Calculated properties

* amorphous SiO2 with 4.1 OH per nm², reaction O-H* + (O)2BCl* → (O)3B* + HCl (later ligand exchange; following O-H* + BCl3 → O-BCl2* + HCl and then O-H* + O-BCl2* → (O)2BCl* + HCl; the grafted B is bonded to two O of the surface), 1.45 nm² cell: RPBE//r2SCAN+rVV10 (remark: r2SCAN+rVV10 missed its lab check on barriers; may be largely strain; one patch of a glass that a learned potential made) activation barrier from the start of the path 1.97 eV, reverse barrier from the adsorbed products 0.67 eV